First-principles data

With r2SCAN+rVV10, we obtain for Rb<sub>2</sub>Fe<sub>3</sub>Te<sub>4</sub> [Ibam] a magnetization M of 0.00 μ_B/atom.
Calculations on HgB<sub>2</sub>O<sub>3</sub> [P-1] with r2SCAN+rVV10 yield a magnetization M of 0.00 μ_B/atom.
Calculations on LiAg<sub>2</sub>FeF<sub>6</sub> [Fm-3m] with r2SCAN+U yield a magnetization M of 0.00 μ_B/atom.
With r2SCAN+U+rVV10, we obtain for Fe<sub>2</sub>NBr<sub>3</sub> [C2/m] a magnetization M of 0.00 μ_B/atom.
With r2SCAN+U, we obtain for FeOF [P-6m2] a magnetization M of 0.00 μ_B/atom.
Calculations on PbMg(CO<sub>3</sub>)<sub>2</sub> [R-3] with r2SCAN+rVV10 yield a magnetization M of 0.00 μ_B/atom.
Calculations on CsLaS<sub>2</sub> [R-3m] with DFT (PBE) yield a magnetization M of 0.00 μ_B/atom.
Calculations on Li<sub>5</sub>Nd<sub>4</sub>C [I4mm] with r2SCAN+rVV10 (remark: 4f moments left out; the magnetic order is undecided) yield a magnetization M of 0.13 μ_B/atom.
With r2SCAN meta-GGA, we obtain for CuAsCl [R-3m] a magnetization M of 0.00 μ_B/atom.
With r2SCAN+U, we obtain for KTiO<sub>2</sub> [I-4] a magnetization M of 0.25 μ_B/atom.
Calculations on orthorhombic AgF<sub>2</sub> with r2SCANh yield a magnetization M of 0.00 μ_B/atom.
Calculations on KFeS<sub>2</sub> [C2/c] with r2SCAN+rVV10 yield a magnetization M of 0.00 μ_B/atom.